Simulation summary

At the r²SCAN+rVV10 level, the reaction SiH2Cl* → SiH2* + Cl* (decomposition of an adsorbed fragment; the group's Cl moves to a surface Ge atom that is bonded to its site, and its Si atom bonds to a surface Ge atom that is bonded to its site) at neighbouring atoms of two dimers in one row (Ge-SiH2Cl and Ge-Cl) on (001)-(2×1) surface of Ge, clean away from the reaction site (2.56 nm² cell) shows a Cl-Ge bond length of the newly formed bond in the product of 2.22 Å and a Si-Ge bond length of the newly formed bond in the product of 2.41 Å. According to r²SCAN+rVV10, the reaction SiH2Cl* → SiH2* + Cl* (decomposition of an adsorbed fragment; the group's Cl moves to a surface Ge atom that is three or more bonds from its site, and its Si atom bonds to a surface Ge atom that is two bonds from its site) at the two atoms of one dimer (Ge-SiH2Cl and Ge-Cl) on Ge monolayer on Si(001)-(2×1), bare except at the reaction site (2.36 nm² cell) (remark: a state with two lone dangling bonds may have a lower, spin-polarized form) has a Cl-Ge bond length of the newly formed bond in the product of 2.19 Å and a Si-Ge bond length of the newly formed bond in the product of 2.44 Å.